DFT results

PBE predicts that the neutral Ru$_{\mathrm{Ni}}$ defect in Al$_{4}$AgNi$_{2}$Ru (space group R$\bar{3}$m, rhombohedral) (32-atom simulation cell, with respect to the elemental phases) has a defect formation enthalpy ΔH$_{f}$ of -0.23 eV.
PET-OMat-S (machine-learned potential) predicts that the P$_{\mathrm{S}}$ defect (next to 2 Nb and 1 Ti) in NbTiS$_{4}$ (space group Cmmm, orthorhombic) (1/16 substitution) has a substitution energy E$_{sub}$ of 1.24 eV.